With r2SCAN meta-GGA, we obtain for Ca2BiNbO6 in C2/m, no. 12 a formation energy per atom of -2.70 eV per atom.

Calculations on LaNiZnGa2 in I-4m2 with r2SCAN meta-GGA yield a formation energy per atom of -0.53 eV per atom.

Calculations on TiMoN in P4/nmm, no. 129 with optB88-vdW yield a formation energy per atom of -1.23 eV per atom.

With DFT-LDA, we obtain for CoGaSn in F-43m, no. 216 a formation energy per atom of -0.18 eV per atom.

With DFT (PBEsol), we obtain for Ta4V2C3 in P3m1, no. 156 a formation energy per atom of -0.58 eV per atom.

With HSE06 hybrid DFT, we obtain for Pt2CuAl in P4/mmm (remark: doubtful: it includes the strain energy of another functional's geometry) a formation energy per atom of -0.85 eV per atom.

Calculations on cubic BaCl2 in Fm-3m, no. 225 with DFT (PBEsol) yield a formation energy per atom of -2.64 eV per atom. When BaCl2 (Pnma) is measured, the formation enthalpy is -2.966 eV/atom.

With HSE06 hybrid DFT, we obtain for ordered AlP0.6Sb0.4 in R3m, no. 160 (remark: doubtful: it includes the strain energy of another functional's geometry) a formation energy per atom of -0.46 eV per atom.